## Co4PtNi (space group P6/mmm), at 9 GPa
r²SCAN+rVV10 results
calculated E<sub>gap</sub>: 0.0 eV

## In<sub>2</sub>BAlSb<sub>4</sub> (space group Pm)
HSE06 results
calculated E<sub>gap</sub>: 0.0 eV

## AgHg<sub>2</sub>BSe<sub>4</sub> (space group I-4), +1.6% (001) biaxial strain
LDA results
calculated E<sub>gap</sub>: 0.0 eV

## K<sub>2</sub>SeS (space group P6<sub>3</sub>mc), +4.5% biaxial (0001) strain at constant perpendicular cell length
revM06 results
calculated E<sub>gap</sub>: 3.8 eV

## Na<sub>2</sub>In<sub>3</sub>BrCl<sub>4</sub> (space group C2/m)
HSE06 results
calculated E<sub>gap</sub>: 2.6 eV

## Sc3Te (space group Cmcm)
WC results
calculated E<sub>gap</sub>: 0.0 eV

## Tl2GeCl5Br (space group I4mm)
PBEsol results
calculated E<sub>gap</sub>: 1.3 eV

## HgZn3Te4 (space group Cm)
HSE06 results
calculated E<sub>gap</sub>: 1.4 eV

## VW (space group P2<sub>1</sub>/m)
HISS results
calculated E<sub>gap</sub>: 0.0 eV

## SrCa<sub>2</sub>NAs (space group P4/mmm), at the lattice parameters of SrCa<sub>2</sub>NSb
WC results
calculated E<sub>gap</sub>: 0.3 eV

## Ti<sub>4</sub>SiCN<sub>2</sub> (space group Pmm2)
rev-vdW-DF2 results
calculated E<sub>gap</sub>: 0.0 eV

## AgInZrSe3 (space group P21/m)
r²SCAN0 results
calculated E<sub>gap</sub>: 1.9 eV